{"compound": "ZrPd6Zn", "space_group": "P4/mmm", "method": "r2SCAN meta-GGA", "ρ_calc [g cm⁻³]": 10.77, "decomposition energy (negative if stable) [meV per atom]": 10, "crystal binding energy relative to isolated atoms [eV atom⁻¹]": 4.59, "electronic density of states at the Fermi level N(E_F) [per eV per atom]": 0.52}
{"compound": "Be15 Co8 Ta6", "space_group": "Fm-3m, #225", "method": "r2SCAN meta-GGA", "ρ_calc [g cm⁻³]": 9.38, "decomposition energy (negative if stable) [meV per atom]": -11, "crystal binding energy relative to isolated atoms [eV atom⁻¹]": 5.20, "electronic density of states at the Fermi level N(E_F) [per eV per atom]": 0.65}
{"compound": "Br1 Cs1 Pb30 Se30", "space_group": "R-3, #148", "method": "HSEsol", "ρ_calc [g cm⁻³]": 8.19, "decomposition energy (negative if stable) [meV per atom]": 29}
{"compound": "NH4CsAg2Cd2I8", "space_group": "P222", "method": "r²SCAN+rVV10", "ρ_calc [g cm⁻³]": 4.70, "decomposition energy (negative if stable) [meV per atom]": 8, "crystal binding energy relative to isolated atoms [eV atom⁻¹]": 2.63}